Simulation summary

PBEsol predicts that NiZrSb in P63mc, hexagonal has a (ρλ)_ab of 64.37 10⁻¹⁶ Ω m², a c-axis resistivity–mean free path product of 10.83 10⁻¹⁶ Ω m², an isotropic Poisson ratio (VRH) of 0.276, a longitudinal sound speed in the polycrystalline material of 5.008 km/s, a speed of sound (shear waves, polycrystal) of 2.784 km/s and an elastic-constant Debye temperature T_D of 353.8 K.

HSE06+D3(BJ) predicts that I8BrCl3 in P1, triclinic (-2.25% biaxial strain parallel to (100), zero out-of-plane strain) has a lowest Γ-point phonon frequency excluding acoustic modes (imaginary reported as negative) of 15.78 cm^-1.

LC-ωPBE predicts that Cu2CdSiSe4 in I-42m has a lowest Γ-point phonon frequency excluding acoustic modes (imaginary reported as negative) of 52.32 cm^-1.

LDA predicts that Nb2Os in P-3m1 has a volume of 16 Å3/atom.